At the WC level, RbKNaRhH6 (P3m1) shows a calculated band gap E_g of 3.00 eV.
According to RPA@r2SCAN, In3As2 (P-3m1) has an E_form of -0.04 eV/atom.
At the DFT (PBEsol) level, Ag2AuIn (P4/mmm) (keeping the Pd2AuIn lattice) (remark: without LO-TO splitting) shows a maximum zone-center phonon frequency (no LO-TO splitting) of 199 cm⁻¹.
At the DFT (LDA) level, HfFeIrZn (F-43m) shows an elastic constant C12 of 186.4 GPa, an elastic constant C44 of 103.8 GPa, a maximum atom-resolved spin moment of 0.709 Bohr magnetons, a Hill-averaged Poisson ratio of 0.345, a longitudinal sound speed in the polycrystalline material of 4.648 km s⁻¹ and a S-wave velocity of the polycrystalline material of 2.258 km s⁻¹.
At the rVV10 level, Bi2STeSe (P2/m) shows a G_VRH of 19.95 GPa, a modulus of elasticity (Hill average) of 50.44 GPa and a Hill-averaged Poisson ratio of 0.264.
According to DFT (r2SCAN), VRuRhPt (Pmmm) has a mass density of 13.59 g/cm^3, an avg. NN distance r_NN of 2.662 Å, a unit-cell parameter a of 3.752 Å, a cell parameter along the b axis of 3.778 Å, a c of 3.880 Å and a ⟨d_NN⟩ (V site, 12-fold coordination) of 2.690 Å.
At the DFT (LDA) level, NbV2 (Fd-3m) shows a cell volume per atom of 14.4 Å³/atom.
At the DFT (r2SCAN) level, HgCdSn2Se4 (C2/m) shows a ⟨d_NN⟩ (Hg site, 6-fold coordination) of 2.942 Å.